{"formula": "C3 Si1", "sg": "#115", "case": "+4.5% biaxial strain in the (001) plane", "xc": "DFT-PBEsol", "lowest optical phonon at the zone centre (negative if imaginary) [cm⁻¹]": 463.0, "mean electronic relative permittivity": 7.248, "long-wavelength refractive index (mean over directions)": 2.692}
{"formula": "alpha-PbO", "sg": "#129", "xc": "DFT (LDA)", "lowest optical phonon at the zone centre (negative if imaginary) [cm⁻¹]": 88.58}
{"formula": "Mg1 O2 Pb1", "sg": "#129", "xc": "rev-vdW-DF2", "lowest optical phonon at the zone centre (negative if imaginary) [cm⁻¹]": -92.76}
{"formula": "Al2 As2 In2 N1 Sb1", "sg": "#25", "xc": "PET-OMAD-S (machine-learned potential)", "lowest optical phonon at the zone centre (negative if imaginary) [cm⁻¹]": 46.98}
{"formula": "Mg1 O6 Zn5", "sg": "#8", "xc": "MACE-MPA-0+D3(BJ) (machine-learned potential)", "lowest optical phonon at the zone centre (negative if imaginary) [cm⁻¹]": 77.46}
{"formula": "C2 Hf1 Nb1", "sg": "#123", "case": "+1.6% biaxial strain in the (100) plane, other dimensions held", "xc": "PET-MAD-S 1.6 (machine-learned potential)", "lowest optical phonon at the zone centre (negative if imaginary) [cm⁻¹]": 152.2}
{"formula": "Al1 Cu2 O4 Sc1", "sg": "#164", "xc": "SevenNet-l3i5+D3(BJ) (machine-learned potential)", "lowest optical phonon at the zone centre (negative if imaginary) [cm⁻¹]": 56.55}
{"formula": "As1 Ga4 P2 Sb1", "sg": "#111", "xc": "DFT-PBE", "lowest optical phonon at the zone centre (negative if imaginary) [cm⁻¹]": 71.28}
{"formula": "hexagonal close-packed Os", "case": "+1% biaxial strain in the (11-20) plane", "xc": "DFT (LDA)", "lowest optical phonon at the zone centre (negative if imaginary) [cm⁻¹]": 162.3}
{"formula": "K1 Lu1 S2", "sg": "#166", "case": "-3% biaxial strain in the (10-10) plane", "xc": "DFT-PBEsol", "lowest optical phonon at the zone centre (negative if imaginary) [cm⁻¹]": 111.3, "mean electronic relative permittivity": 5.316, "long-wavelength refractive index (mean over directions)": 2.305}
{"formula": "SrTiO3", "sg": "P4mm", "case": "-0.8% biaxial strain in the (001) plane", "xc": "rigid-ion Morse (force field)", "remark": "doubtful", "lowest optical phonon at the zone centre (negative if imaginary) [cm⁻¹]": 171.3}
{"formula": "MoCoAl2", "sg": "P4/mmm", "xc": "DFT (LDA)", "lowest optical phonon at the zone centre (negative if imaginary) [cm⁻¹]": 135.2}
{"formula": "LiInBr2", "sg": "P4/mmm", "xc": "PET-OMAD-S (machine-learned potential)", "lowest optical phonon at the zone centre (negative if imaginary) [cm⁻¹]": -152.4}
{"formula": "Al1 In1 P1 Sb1", "sg": "#25", "case": "+2% biaxial strain in the (001) plane", "xc": "DFT-PBE", "lowest optical phonon at the zone centre (negative if imaginary) [cm⁻¹]": 66.60}
{"formula": "AuCu3-type LuGa₃", "xc": "DFT-r2SCAN", "lowest optical phonon at the zone centre (negative if imaginary) [cm⁻¹]": 89.03}
{"formula": "Cd1 Hg1 S1 Se1", "sg": "#156", "xc": "DFT (LDA)", "lowest optical phonon at the zone centre (negative if imaginary) [cm⁻¹]": 27.79}